Calculated properties

Ba2AlS3Cl (No. 11) was studied in DFT-PBE, where its formation energy equals -1.86 eV per atom. Within r2SCAN+rVV10, Cs2CuHg2O4 (C2/c) is found to have a formation energy of -0.89 eV per atom. Within DFT-r2SCAN, CdFe2O4 (R3m) is found to have a net magnetic moment of 0.71 μB per atom. rocksalt magnesium monosulfide (No. 225) was studied in G₀W₀@r2SCAN, where its least direct gap by G0W0 from r2SCAN equals 5.77 eV and its excess of the least direct gap over the band gap by G0W0 from r2SCAN equals 0.92 eV. AlSi2O5(OH) (No. 1) was studied in r2SCAN+D4, where its formation energy equals -2.79 eV per atom. As measured, Al2Si4O10(OH)2 (pyrophyllite, P-1) has a formation enthalpy of -5628.8 kJ/mol (298.15 K). Cs2SnS3 (C2/m) was studied in HSE06 with spin-orbit coupling, where its excess of the least direct gap over the band gap by HSE06 with spin-orbit coupling equals 0.00 eV and its narrowing of HSE06's band gap by spin-orbit coupling equals 0.00 eV. AlB2-type BaGa2 (No. 191) was studied in DFT-r2SCAN, where its net magnetic moment equals 0.00 μB per atom. Within r2SCAN+D4, C5H9O3NS (P1) is found to have a net magnetic moment of 0.00 μB per atom. Within DFT-r2SCAN, MnZnSi2As4 (I-4) is found to have a density of 4.49 g/cm³ and a cohesive energy of 3.44 eV/atom. Within DFT-r2SCAN, Ra2SI2 (No. 164) is found to have a net magnetic moment of 0.00 μB per atom. Within r2SCAN+rVV10, YThBi (No. 129) (remark: the magnetic order is undecided) is found to have a net magnetic moment of 0.00 μB per atom. Within r2SCAN+rVV10, KNi2S3 (No. 166) is found to have a density of 3.54 g/cm³, an energy above competing phases of 19 meV/atom and a cohesive energy of 4.07 eV/atom.